According to PBEsol, Sr2Pd5Cd5 [No. 187] (+2.4% biaxial strain in the (0001) plane) (remark: doubtful) has a strain energy of 9.102 meV per atom.